DFT results

According to r2SCAN, Al on Si's site next to a vacancy of C in 4H-SiC (P63mc) (4H polytype, charge -2, Cs symmetry, local vibrational mode: the 2nd highest of 3, mostly of atoms other than the defect's Al, in a phonon gap) has a mode KE fraction on one C at 2.05 Å from defect Al (higher of 2 values) of 0.31, a lower of the kinetic energy distribution (KED) fractions for the 2 carbon atoms 2.05 Å from the defect's aluminum of 0.30 and a fraction of the mode's kinetic energy localized on the defect's Al atom of 0.04.